Simulation summary

HSE gives the point defect S(Se) in NiAs-type SeTi (space group P6_3/mmc) (1 in every 18 substituted) a density of states within about 0.4 eV of the Fermi level of 0.406 states/eV per atom. r²SCAN predicts that Cd4HgSeTe4 (100) (space group Imm2) (9.1 Å thick film) has an ionization potential of 5.56 eV.